r²SCAN predicts that Sr2YBiO6 (R-3) has an ab-plane effective electron mass of 0.65 m0 and a conduction-band effective mass along c of 0.71 m0. r²SCAN gives tetragonal Sr2PtZn4Ge3 (No. 115) a N(E_F) of 0.36 per eV per atom. r²SCAN predicts that rhombohedral BaCa2Ag2In2 (No. 166) has an EFG V_zz (Ba) of -5.57 ×10²¹ V/m², an asymmetry parameter η of the Ba EFG tensor of 0.00, a magnitude of C_Q(Ba) of 31.8 MHz, a highest NQR transition frequency for Ba of 15.9 MHz, an EFG V_zz (Ca) of 0.43 ×10²¹ V/m² and an asymmetry parameter η of the Ca EFG tensor of 0.00. r²SCAN gives monoclinic Li4GeIrO6 (No. 5) a ΔE_hull of 17 meV per atom, a cohesion energy of 4.69 eV per atom, a mass density of 6.09 g cm⁻³ and a formation energy E_f calculated with spin–orbit coupling (SOC) of -1.842 eV per atom. r²SCAN+rVV10 gives AgAl2Se4 (I-4) a magnetic moment of 0.12 μB per atom. r²SCAN+rVV10 predicts that tetragonal Li2ZnAt4 (No. 121) has an average partial charge on lithium by Bader partitioning of 0.88 e, an average partial charge on zinc by Bader partitioning of 0.70 e and an average partial charge on astatine by Bader partitioning of -0.62 e. r²SCAN gives tetragonal CrRh8 (No. 139) a spontaneous magnetization of 0.025 T and a spin polarisation P(E_F) of 6 %. r²SCAN gives hexagonal Li2ZnSi (No. 194) a ratio of absorption cross-section to particle volume for a small sphere suspended in water at wavelengths of 400 to 700 nm of 5.0 μm²/μm³ and a ratio of absorption cross-section to particle volume for a small sphere suspended in water at wavelengths of 700 to 1350 nm of 1.8 μm²/μm³. r²SCAN gives orthorhombic Fe3Co5 (No. 69) a magnetic moment of 2.27 μB per atom. r²SCAN gives tetragonal La6Co13Bi (No. 140) a N(E_F) of 0.70 per eV per atom. r²SCAN gives TiNb2Mo6 (P-1) a CIELAB lightness L* of 82, a redness (a*) of 1, a b* coordinate in CIELAB colour space of 1 and a chroma in the CIE L*a*b* colour space of 1. r²SCAN predicts that Ti3MnRh2 (P4/mmm) has a modulus of rigidity of 72.9 GPa, an E of 195 GPa, a Poisson's ratio (μ) of 0.34, a mass density of 7.94 g cm⁻³, a K of 204 GPa and an elastic anisotropy index Aᵁ of 0.03.